Crystal & Case & Theory & Remark & Result \\
\hline
W(110) with a (2×1) overlayer of 0.5 ML O in threefold hollow sites & reaction MoO2Cl2 → MoO2Cl* + Cl* at a full inhibitor layer of aniline (bound by aniline → C6H6N* + ½ H2; 3.5 per nm²), less one molecule per cell,, 1.70 nm² cell & r²SCAN+rVV10 & not checked against measurements; an unconfirmed saddle & transition-state energy referenced to the reactants at infinite separation -2.14 eV; activation energy E_a referenced to the adsorbed state 0.56 eV; increase in TS energy caused by the inhibitor, relative to the uninhibited surface, each at its best site 0.12 eV \\
amorphous SiO2 with 4.1 OH/nm² & reaction O-H* + MoO2Cl2 → O-MoO2Cl* + HCl at a full inhibitor layer of (dimethylamino)dimethyl(octyl)silane (bound by SiMe2(nOct)(NMe2) + H* → SiC10H23* + C2H7N; 2.8 per nm²), 1.45 nm² cell & rev-vdW-DF2//r²SCAN+rVV10 & not checked against measurements; an unconfirmed saddle; one patch of a glass that a learned potential made; the slab has a lower form & transition-state energy referenced to the reactants at infinite separation 1.74 eV; activation energy E_a referenced to the adsorbed state 2.32 eV \\
bare cubic TaN(100), distorted & reaction [C4H12NSi]* + Ta(NMe2)5 → NMe2* + [C4H12NSi]Ta(NMe2)4* (Ta(NMe2)5 = pentakis(dimethylamido)tantalum) at a full inhibitor layer of bis(dimethylamino)dimethylsilane (bound by SiMe2(NMe2)2 → SiC4H12N* + C2H6N*; 1.3 per nm²), 1.54 nm² cell & rev-vdW-DF2//r²SCAN+rVV10 & not checked against measurements; from a constrained structure, not a true saddle; its electronic state is in doubt; the ideal slab's distortion is peculiar to this cell & transition-state energy referenced to the reactants at infinite separation 4.99 eV; activation energy E_a referenced to the adsorbed state 5.74 eV \\
hydroxylated wurtzite ZnO(0001) (5.6 bridging OH/nm²) & reaction Ru(EtCp)2 → Ru(EtCp)* + EtCp* (Ru(EtCp)2 = bis(ethylcyclopentadienyl)ruthenium) at a full inhibitor layer of butanethiol (bound by BuSH + OH* → C4H9S* + H2O; 5.5 per nm²), 1.44 nm² cell & optB88-vdW//r²SCAN+rVV10 & not checked against measurements; from a constrained structure, not a true saddle; the polar slab has an unscreened field & transition-state energy referenced to the reactants at infinite separation 9.63 eV; activation energy E_a referenced to the adsorbed state 10.29 eV; increase in TS energy caused by the inhibitor, relative to the uninhibited surface, each at its best site 9.29 eV \\
amorphous HfO2 with 6.7 OH per nm² & reaction O-H* + Hf(NMe2)4 → O-Hf(NMe2)3* + HNMe2 (Hf(NMe2)4 = tetrakis(dimethylamido)hafnium) at a full inhibitor layer of 1-hexyne (bound by BuCCH + OH* → C6H9* + H2O; 5.0 per nm²), 1.19 nm² cell & ωB97M-V//r²SCAN+rVV10 & not checked against measurements; from a constrained structure, not a true saddle; one patch of a glass that a learned potential made & transition-state energy referenced to the reactants at infinite separation 4.34 eV; activation energy E_a referenced to the adsorbed state 5.22 eV; increase in TS energy caused by the inhibitor, relative to the uninhibited surface, each at its best site 6.47 eV \\
m-ZrO2(-111) hydroxylated with 4.5 bridging OH nm⁻² & reaction MoCl5 → MoCl4* + Cl* at a full inhibitor layer of acetylacetone (enol) (bound by Hacac + OH* → C5H7O2* + H2O; 3.0 per nm²), 1.33 nm² cell & optB88-vdW//r²SCAN+rVV10 & not checked against measurements; the inhibitors move aside, over an unknown barrier; the top may be a constrained point on the way into the layer & transition-state energy referenced to the reactants at infinite separation 0.92 eV; increase in TS energy caused by the inhibitor, relative to the uninhibited surface, each at its best site 3.65 eV \\
bare Cu(111) & reaction Ru(acac)3 → Ru(acac)2* + acac* (Ru(acac)3 = tris(acetylacetonato)ruthenium), 1.48 nm² cell & optB88-vdW//r²SCAN+rVV10 & r2SCAN+rVV10 missed its lab check on barriers; the saddle may be that of another motion & transition-state energy referenced to the reactants at infinite separation -0.36 eV \\
pristine Mo(110) & reaction HfCp2Me2 → Hf(C5H5)2Me* + Me* (HfCp2Me2 = bis(cyclopentadienyl)dimethylhafnium), 1.12 nm² cell & RPBE//r²SCAN+rVV10 & r2SCAN+rVV10 missed its lab check on barriers; a higher saddle may lie on the way; a lower path may exist; other bonds change too & transition-state energy referenced to the reactants at infinite separation 0.73 eV; maximum barrier from a local minimum on the reaction path 0.22 eV \\
model Ru native oxide: disordered RuO2 overlayer on Ru(0001), 3.8 OH per nm² & reaction Ti(NMe2)4 → Ti(NMe2)3* + NMe2* (Ti(NMe2)4 = tetrakis(dimethylamido)titanium), 1.57 nm² cell & RPBE//r²SCAN+rVV10 & r2SCAN+rVV10 missed its lab check on barriers; its electronic state is in doubt; one patch of a glass that a learned potential made; other bonds change too & transition-state energy referenced to the reactants at infinite separation 2.22 eV \\
TiN(100) (clean surface) & reaction [C7H6O]* + Ru(tmm)(CO)3 → [C7H6O]Ru(tmm)(CO)2* + CO (Ru(tmm)(CO)3 = tricarbonyl(trimethylenemethane)ruthenium) at a full inhibitor layer of benzaldehyde (bound by benzaldehyde → benzaldehyde*; 2.2 per nm²), 1.78 nm² cell & r²SCAN+rVV10 & not checked against measurements; a higher saddle may lie on the way; an unconfirmed saddle; other bonds change too & transition-state energy referenced to the reactants at infinite separation 1.16 eV; activation energy E_a referenced to the adsorbed state 1.69 eV \\
amorphous Al2O3 with 7.2 OH/nm² & reaction [C2H3O2]* + MoO2(acac)2 → acac* + [C2H3O2]MoO2(acac)* (MoO2(acac)2 = bis(acetylacetonato)dioxomolybdenum) at a full inhibitor layer of acetic acid (bound by AcOH + OH* → C2H3O2* + H2O; 5.4 per nm²), less one molecule per cell,, 1.11 nm² cell & r²SCAN+rVV10 & not checked against measurements; from a constrained structure, not a true saddle; one patch of a glass that a learned potential made; the reference layer relaxed to a lower form; the slab has a lower form & transition-state energy referenced to the reactants at infinite separation 1.23 eV; activation energy E_a referenced to the adsorbed state 2.43 eV \\
pristine Ru(0001) & reaction [C5H6O2]H* + Ru(acac)2(CO)2 → [C5H6O2]Ru(acac)(CO)2* + Hacac (Ru(acac)2(CO)2 = bis(acetylacetonato)dicarbonylruthenium) at a full inhibitor layer of acetylacetone (enol) (bound by Hacac → C5H7O2* + ½ H2; 2.5 per nm²), 1.57 nm² cell & optB88-vdW//r²SCAN+rVV10 & not checked against measurements; an unconfirmed saddle & transition-state energy referenced to the reactants at infinite separation 1.08 eV; activation energy E_a referenced to the adsorbed state 2.00 eV \\
wz-CoO(0001) with 5.7 bridging OH nm⁻², as a model of the native oxide on cobalt & reaction O-H* + MoO2Cl2 → O-MoO2Cl* + HCl at a full inhibitor layer of butanethiol (bound by BuSH + OH* → C4H9S* + H2O; 5.7 per nm²), less one molecule per cell,, 1.40 nm² cell & HSE06-D3(BJ)//r²SCAN+rVV10 & not checked against measurements; from a constrained structure, not a true saddle; its electronic state is in doubt; the top may be a constrained point on the way into the layer & transition-state energy referenced to the reactants at infinite separation -0.11 eV; increase in TS energy caused by the inhibitor, relative to the uninhibited surface, each at its best site 1.42 eV \\
pristine Rh(111) & reaction [C4H9S]* + Hf(NMe2)4 → NMe2* + [C4H9S]Hf(NMe2)3 (Hf(NMe2)4 = tetrakis(dimethylamido)hafnium) at a full inhibitor layer of butanethiol (bound by BuSH → C4H9S* + ½ H2; 7.0 per nm²), less one molecule per cell,, 0.99 nm² cell & r²SCAN+rVV10 & not checked against measurements; a surface atom is drawn up, over an unknown barrier; an inhibitor lifts off the surface, over an unknown barrier; from a constrained structure, not a true saddle; r2SCAN+rVV10's magnetism here may be an artefact; the reference layer relaxed to a lower form & transition-state energy referenced to the reactants at infinite separation 3.18 eV; activation energy E_a referenced to the adsorbed state 3.82 eV \\
La2O3(0001) (hexagonal, hydroxylated, 10.0 OH/nm²) & reaction O-H* + Ru(tmm)(CO)3 → O-Ru(CO)3(tmm·H)* (Ru(tmm)(CO)3 = tricarbonyl(trimethylenemethane)ruthenium), 1.20 nm² cell & r²SCAN+rVV10 & this method missed its lab check on barriers; the saddle may be that of another motion; the slab has a lower form; the surface has many forms, and lower ones may exist & transition-state energy referenced to the reactants at infinite separation 0.21 eV \\
a-Si3N4 with 4.3 NH2/nm² and 4.3 NH/nm² & reaction N-H* + MoO2Cl2 → N-MoO2Cl* + HCl at a full inhibitor layer of octylphosphonic acid (bound by OctPO3H2 + NH2* → PC8H18O3* + NH3; 4.3 per nm²), less one molecule per cell,, 1.16 nm² cell & optB88-vdW//r²SCAN+rVV10 & not checked against measurements; an unconfirmed saddle; its edge-sharing tetrahedra may be unusually reactive; one patch of a glass that a learned potential made; the reference layer relaxed to a lower form; the slab has a lower form & transition-state energy referenced to the reactants at infinite separation 0.86 eV; activation energy E_a referenced to the adsorbed state 1.52 eV \\
bare Pt(111) & reaction Hf(NMe2)4 → Hf(NMe2)3* + NMe2* (Hf(NMe2)4 = tetrakis(dimethylamido)hafnium) at a full inhibitor layer of butylphosphonic acid (bound by BuPO3H2 → PC4H10O3* + ½ H2; 4.8 per nm²), 1.67 nm² cell & rev-vdW-DF2//r²SCAN+rVV10 & not checked against measurements; a surface atom is drawn up, over an unknown barrier; from a constrained structure, not a true saddle; the inhibitors move aside, over an unknown barrier & transition-state energy referenced to the reactants at infinite separation 2.64 eV; activation energy E_a referenced to the adsorbed state 3.66 eV; increase in TS energy caused by the inhibitor, relative to the uninhibited surface, each at its best site 5.20 eV \\
amorphous MoO3 with 4.1 OH per nm² (a model of molybdenum's native oxide) & reaction O-H* + HfCl4 → O-HfCl3* + HCl at a full inhibitor layer of bis(dimethylamino)dimethylsilane (bound by SiMe2(NMe2)2 + H* → SiC4H12N* + C2H7N; 2.0 per nm²), less one molecule per cell,, 1.46 nm² cell & rev-vdW-DF2//r²SCAN+rVV10 & not checked against measurements; an unconfirmed saddle; one patch of a glass that a learned potential made & transition-state energy referenced to the reactants at infinite separation -0.56 eV; activation energy E_a referenced to the adsorbed state 0.45 eV; increase in TS energy caused by the inhibitor, relative to the uninhibited surface, each at its best site -0.07 eV \\
bare tetragonal W2N(001), of the β-Mo2N type & reaction Ru(tmm)(CO)3 → Ru(tmm)(CO)2* + CO* (Ru(tmm)(CO)3 = tricarbonyl(trimethylenemethane)ruthenium), 1.46 nm² cell & optB88-vdW//r²SCAN+rVV10 & r2SCAN+rVV10 missed its lab check on barriers; an unconfirmed saddle; its electronic state is in doubt; the saddle may be that of another motion; the slab has a lower form & transition-state energy referenced to the reactants at infinite separation -3.42 eV \\
amorphous Ta2O5 with 4.7 OH per nm², carrying the product of Ru(PhEt)(Et-chd) → RuC8H12* + C8H10* (and then C8H10 leaves to the gas) & reaction Ru(Et-chd)* + H2 → RuH(Et-chd·H)*, 1.27 nm² cell & HSE06-D3(BJ)//r²SCAN+rVV10 & not checked against measurements; a barrierless path may exist; a lower path may exist; one patch of a glass that a learned potential made; the precursor's own reaction is doubtful; the slab has a lower form & transition-state energy referenced to the reactants at infinite separation 0.51 eV; maximum barrier from a local minimum on the reaction path 1.07 eV \\
amorphous WO3 with 4.1 OH/nm² (model of the native oxide on W) & reaction O-H* + Hf(NMe2)4 → O-Hf(NMe2)3* + HNMe2 (Hf(NMe2)4 = tetrakis(dimethylamido)hafnium) at a full inhibitor layer of butylphosphonic acid (bound by BuPO3H2 + OH* → PC4H10O3* + H2O; 1.4 per nm²), less one molecule per cell,, 1.46 nm² cell & r²SCAN+rVV10 & not checked against measurements; from a constrained structure, not a true saddle; may be too low, as electrons probably enter the slab's coarsely sampled conduction band; one patch of a glass that a learned potential made; the true top may be higher & transition-state energy referenced to the reactants at infinite separation -0.92 eV; increase in TS energy caused by the inhibitor, relative to the uninhibited surface, each at its best site 0.48 eV \\